First-principles data

PET-OMat-S (machine-learned potential) gives Ni2GeSi [P4/nmm] (+3% biaxial strain in the (001) plane) a mean atomic volume of 13 Å^3/atom.
LDA gives cubic KScHfTiO$_6$ [F-43m] a mean atomic volume of 12 Å^3/atom.
PET-OMat-S+D3(BJ) (machine-learned potential) gives trigonal MoCl$_6$ [P-31m] a mean atomic volume of 25 Å^3/atom.
PET-OMat-S (machine-learned potential) predicts that RuAgF6 [R-3] has a mean atomic volume of 17 Å^3/atom.